First-principles data

[r²SCAN+rVV10] a-Al2O3 slab with 7.2 surface OH per nm², MoCl5 adsorbed on a full inhibitor layer of butanoic acid (bound by nPrCOOH + OH* → C4H7O2* + H2O; 4.5 per nm²), less one molecule per cell,, cell footprint 1.11 nm² (remark: one patch of a glass that a learned potential made; the reference layer relaxed to a lower form; the slab has a lower form): nearest-neighbor distance from the molecule's Cl to surface Al = 2.58 Å, d_min(Mo_molecule–O_inhibitor) = 2.16 Å, z(Mo, precursor) − z(top heavy atom, undisturbed layer) = -0.9 Å, sum of the Bader net atomic charges over the adsorbed molecule = -0.12 e